Computed values

- distrontium cuprate (Immm): r2SCAN+U largest atomic moment 0.53 μB, magnetisation 0.00 T, lead of parallel spins over the best other order -175 meV per magnetic atom; vs observed: ordered moment = 0.06 μB (for Cu)